{"compound": "dried amorphous SiO2 surface exposing strained Si sites (free OH density 1.4 nm⁻²)", "system": "reaction Ge2H6 → GeH2(GeH3)* + H* (opening one of the surface's Si-O bonds), cell footprint 1.45 nm², gas pressure set to 10 Pa", "method": "transition-state theory on optB88-vdW//r2SCAN+rVV10", "remark": "r2SCAN+rVV10 missed its lab check on sticking probabilities; one patch of a glass that a learned potential made; the slab has a lower form", "Arrhenius activation energy of the surface reaction starting from the adsorbed state at 250 °C [eV]": 0.61, "log10 of the first-order rate constant for reaction of the adsorbed species, in s⁻¹, at 250 °C": 5.3, "log10 k_r (reverse reaction, k_r in s⁻¹) at 250 °C": 2.0, "log10 of the one-way (forward) rate per site in s⁻¹ at 250 °C, with no reverse reaction": -0.9}
{"compound": "amorphous Si3N4 with 4.3 NH2 and 4.3 NH per 100 Å² of surface", "system": "reaction N-H* + MoO2Cl2 → N-MoO2Cl* + HCl at a full inhibitor layer of trichloro(propyl)silane (bound by Si(nPr)Cl3 + H* → SiC3H7Cl2* + HCl; 2.6 per nm²), less one molecule per cell,, cell footprint 1.16 nm², gas pressure set to 10 Pa", "method": "transition-state theory on r2SCAN+rVV10", "remark": "not checked against measurements; from a constrained structure, not a true saddle; its edge-sharing tetrahedra may be unusually reactive; one patch of a glass that a learned potential made; the slab has a lower form; with estimated vibrations", "Arrhenius activation energy of the surface reaction starting from the adsorbed state at 400 °C [eV]": 0.90, "log10 of the attempt frequency for reaction from the adsorbed state in s⁻¹ at 400 °C": 12.4, "log10 of the first-order rate constant for reaction of the adsorbed species, in s⁻¹, at 400 °C": 5.6, "log10 of the reactive sticking probability at 400 °C": -7.3}
{"compound": "amorphous HfO2 with 6.7 OH/nm²", "system": "reaction Hf(NMe2)4 → HfC8H24N4(H)* (in which the surface's O-H bond parts, with what it took from the surface in brackets; Hf(NMe2)4 = tetrakis(dimethylamido)hafnium) at a full inhibitor layer of acetylacetone (enol) (bound by Hacac + OH* → C5H7O2* + H2O; 3.3 per nm²), less one molecule per cell,, cell footprint 1.19 nm², gas pressure set to 10 Pa", "method": "transition-state theory on rev-vdW-DF2//r2SCAN+rVV10", "remark": "not checked against measurements; from a constrained structure, not a true saddle; one patch of a glass that a learned potential made; the top may be a constrained point on the way into the layer; with estimated vibrations", "Arrhenius activation energy of the surface reaction starting from the adsorbed state at 250 °C [eV]": 0.56, "log10 of the first-order rate constant for reaction of the adsorbed species, in s⁻¹, at 250 °C": 3.4, "log10 k_r (reverse reaction, k_r in s⁻¹) at 250 °C": 11.4, "log10 of the one-way (forward) rate per site in s⁻¹ at 250 °C, with no reverse reaction": -6.7}
{"compound": "Ru(0001) (clean surface)", "system": "reaction [C2H3O2]* + HfCl4 → Cl* + [C2H3O2]HfCl3* at a full inhibitor layer of acetic acid (bound by AcOH → C2H3O2* + ½ H2; 7.6 per nm²), cell footprint 1.57 nm², gas pressure set to 10 Pa", "method": "transition-state theory on r2SCAN+rVV10", "remark": "not checked against measurements; with estimated vibrations", "Arrhenius activation energy of the surface reaction starting from the adsorbed state at 250 °C [eV]": 1.37, "log10 of the attempt frequency for reaction from the adsorbed state in s⁻¹ at 250 °C": 12.0, "log10 of the first-order rate constant for reaction of the adsorbed species, in s⁻¹, at 250 °C": -1.2, "log10 of the reactive sticking probability at 250 °C": -15.2}
{"compound": "W(110) (clean surface)", "system": "reaction Mo(CO)6 → Mo(CO)5* + CO* at a full inhibitor layer of butyltrihydroxysilane (bound by Si(nBu)(OH)3 → SiC4H11O3* + ½ H2; 5.4 per nm²), less one molecule per cell,, cell footprint 1.48 nm², gas pressure set to 10 Pa", "method": "transition-state theory on r2SCAN+rVV10", "remark": "not checked against measurements; from a constrained structure, not a true saddle; the inhibitors move aside, over an unknown barrier; the reference layer relaxed to a lower form; with estimated vibrations", "Arrhenius activation energy of the surface reaction starting from the adsorbed state at 250 °C [eV]": 1.54, "log10 of the attempt frequency for reaction from the adsorbed state in s⁻¹ at 250 °C": 10.0, "log10 of the first-order rate constant for reaction of the adsorbed species, in s⁻¹, at 250 °C": -4.8, "log10 of the one-way (forward) rate per site in s⁻¹ at 250 °C, with no reverse reaction": -12.5}
{"compound": "amorphous Al2O3 with 7.2 OH/nm²", "system": "reaction O-H* + MoO2Cl2 → O-MoO2Cl* + HCl at a full inhibitor layer of hexamethyldisilazane (bound by SiMe3(NHSiMe3) + H* → SiC3H9* + SiC3H11N; 2.7 per nm²), less one molecule per cell,, cell footprint 1.11 nm², gas pressure set to 10 Pa", "method": "transition-state theory on HSE06-D3(BJ)//r2SCAN+rVV10", "remark": "not checked against measurements; one patch of a glass that a learned potential made; the slab has a lower form; with estimated vibrations", "Arrhenius activation energy of the surface reaction starting from the adsorbed state at 400 °C [eV]": 1.09, "log10 of the first-order rate constant for reaction of the adsorbed species, in s⁻¹, at 400 °C": 5.0, "log10 k_r (reverse reaction, k_r in s⁻¹) at 400 °C": 7.8, "−k_B d ln k_des/d(1/T) of the gaseous product at 400 °C [eV]": 0.39, "log10[k_des(product) (s⁻¹)] at 400 °C": 12.7, "log10 of the reactive sticking probability at 400 °C": -3.4}